{"formula": "gas-phase reaction WCl5 + SiH3NHSiH3 → W(N(SiH3)2)Cl4 + HCl", "case": "second reactant: a molecular model of an imide bridge; surface modeled: silicon nitride", "xc": "ωB97X-D3(BJ) (ωB97X-V for some structures)", "doublet TS entropy relative to isolated reactants (T = 298 K, p = 1 bar) [J/(mol K)]": -197.7, "zero-point energy correction to the activation enthalpy from separated reactants (doublet pathway) [kJ mol⁻¹]": -7.2}
{"formula": "gas-phase reaction MoCp2 + SiH3OH → MoH(OSiH3)Cp2", "case": "second reactant: a molecular model of a lone silanol, in its smallest model; surface modeled: silica", "xc": "ωB97X-D3(BJ)", "standard entropy of activation at 298 K (p° = 1 bar) on the triplet surface with respect to infinitely separated reactants [J/(mol K)]": -163.8, "zero-point component of ΔH‡ for the S = 1 pathway vs. separated reactants [kJ mol⁻¹]": -2.4}